SCAN+rVV10 predicts that tetragonal ZnMg5 [P4/mmm] has a density of states within about 0.4 eV of the Fermi level of 0.390 states/eV per atom.
HISS gives Br substituting for Se (site 2 of 3) in a sheet of NiTa2Se6 (1 in 18) a density of states within about 0.4 eV of the Fermi level of 0.110 states/eV per atom.